r2SCAN gives Mn2FeAuN in P4/mmm, No. 123 an average interband ε₂ between 800 and 2500 nm of 22.
r2SCAN gives BaSrSi2 in Pmc21, No. 26 an average interband ε₂ between 800 and 2500 nm of 11.
r2SCAN gives PdZnAl4 in I41/amd, No. 141 an average interband ε₂ between 800 and 2500 nm of 18.
r2SCAN predicts that Zr3C in Immm, No. 71 has an average interband ε₂ between 800 and 2500 nm of 26.